First-principles data

Within r²SCAN, Nb2VGe6 (C222) is found to have a relative change in magnetic moment per unit volumetric strain, (dM/M)/(dV/V) of 6.78 and a K of 142 GPa.
RbYHgTe3 (Cmcm) was studied in r2SCAN+rVV10, where its dNN(Hg–Te) equals 2.79 Å, its dNN(Y–Te) equals 3.11 Å and its dNN(Rb–Te) equals 3.67 Å.